[r²SCAN] La on Ti's site in a stack of amorphous Al2O3 between TiN(001) electrodes with 5.2 more O per nm², 1.4 Å from the electrode's outer plane at interface 1, at a site bonded to 5 N + 1 O, 8.6×10¹³ per cm² (remark: one site in one model; the defect moves or rebonds away from this site): shortest bond length of the La atom, to O = 2.280 Å, Bader effective charge of the La atom (negative = electrons gained) = 2.10 e